Simulation summary

| compound | space group | system | method | remark | highest zone-center phonon frequency [cm⁻¹] |
|---|---|---|---|---|---|
| monoclinic Pb2Sn2Se2STe | Cm, #8 | ε_biax = +3% in the (001) plane, all other strains zero | HSE06 hybrid DFT | doubtful: the cells may differ in a second way, such as a distortion that only some of them made, so their differences needn't come from the stated change; without LO-TO splitting | 171 |
| tetragonal Co2PdPt5 | I4/mmm, #139 | uniaxial strain ∥ [001]: -1.2% | EAM (force field) | without LO-TO splitting | 228 |
| cubic Fr2TlInCl6 | Fm-3m, #225 | - | GGA-PBEsol | without LO-TO splitting | 273 |
| tetragonal PdNi2Zn | P4/mmm, #123 | - | HSE03 | without LO-TO splitting | 231 |
| hexagonal Y2O | P63mc, #186 | - | r2SCAN meta-GGA | without LO-TO splitting | 321 |
| KCa2InCl6 | R3 | - | GGA-PBEsol | without LO-TO splitting | 252 |
| tetragonal CdAl2O4 | P-42m, #111 | - | SevenNet-l3i5 (machine-learned potential) | without LO-TO splitting | 700 |
| monoclinic Cu2ZnCdV2O8 | C2/m, #12 | (001) biaxial strain, ε = +4.5% | GGA-PBEsol | without LO-TO splitting | 802 |